the reaction RuF5(g) + 5/2 H2(g) → Ru(s) + 5 HF(g); rev-vdW-DF2 (remark: this method missed its lab check, putting depositions too far uphill); ΔE_el for the reaction: -4.40 eV; ΔG_rxn (200 °C, each gas at 1 bar): -5.07 eV; ΔG_rxn (300 °C, each gas at 1 bar): -5.28 eV; ΔG_rxn (400 °C, each gas at 1 bar): -5.48 eV
reaction Rh(MeCp)(chd)(g) + 24 H2O(g) → Rh(s) + 12 CO2(g) + 63/2 H2(g), chd: 1,3-cyclohexadiene; r2SCAN+rVV10//rev-vdW-DF2 (remark: this method missed its lab check, putting depositions too far uphill); ΔE_el for the reaction: 13.22 eV; ΔG_rxn (200 °C, each gas at 1 bar): -1.72 eV; ΔG_rxn (300 °C, each gas at 1 bar): -3.68 eV; ΔG_rxn (400 °C, each gas at 1 bar): -5.73 eV
reaction Mo(PhEt)2(g) + 22 CH3CH2OH(g) → Mo(s) + 22 CH3CHO(g) + 16 CH4(g), PhEt: ethylbenzene; RPBE//rev-vdW-DF2 (remark: this method missed its lab check, putting depositions too far uphill); ΔE_el for the reaction: -1.79 eV; ΔG_rxn (200 °C, each gas at 1 bar): -15.67 eV; ΔG_rxn (300 °C, each gas at 1 bar): -18.01 eV; ΔG_rxn (400 °C, each gas at 1 bar): -20.34 eV
reaction NiCp2(g) + 2 SiH3N(CH3)2(g) → NiSi2(s) + 2 CpH(g) + 2 HN(CH3)2(g) + H2(g); r2SCAN+rVV10//rev-vdW-DF2 (remark: this method missed its lab check, putting depositions too far uphill); ΔE_el for the reaction: -1.45 eV; ΔG_rxn (200 °C, each gas at 1 bar): -2.39 eV; ΔG_rxn (300 °C, each gas at 1 bar): -2.62 eV; ΔG_rxn (400 °C, each gas at 1 bar): -2.84 eV
the reaction Ir(CH2CHCH2)(CO)3(g) + Al(C2H5)3(g) → IrAl(s) + 5/6 CH3CHCH2(g) + 13/4 C2H4(g) + 3 CO(g) + H2(g); optB88-vdW//rev-vdW-DF2 (remark: this method missed its lab check, putting depositions too far uphill); ΔE_el for the reaction: 2.27 eV; ΔG_rxn (200 °C, each gas at 1 bar): -2.14 eV; ΔG_rxn (300 °C, each gas at 1 bar): -2.96 eV; ΔG_rxn (400 °C, each gas at 1 bar): -3.76 eV
reaction IrCp(CO)2(g) + 1/6 (CH3)3CNH2(g) → Ir(s) + CpH(g) + 1/6 CH3CCH(g) + 1/6 HCN(g) + 2 CO(g); optB88-vdW//rev-vdW-DF2 (remark: this method missed its lab check, putting depositions too far uphill); ΔE_el for the reaction: 1.99 eV; ΔG_rxn (200 °C, each gas at 1 bar): 0.28 eV; ΔG_rxn (300 °C, each gas at 1 bar): -0.04 eV; ΔG_rxn (400 °C, each gas at 1 bar): -0.35 eV